Simulation summary

Ca$_2$AlGeP (P2$_1$/m) by r²SCAN → mean Bader basin volume (Ca) 14.9 Å³, mean Bader basin volume (Al) 8.9 Å³, mean Bader basin volume (Ge) 40.6 Å³, mean Bader basin volume (P) 39.5 Å³